First-principles data

With PET-OMat-S+D3(BJ) (machine-learned potential), we obtain for Ag₂HfSeO₆ [Fm3̄m] (remark: without LO-TO splitting) an ω_max(Γ) of 833 cm⁻¹.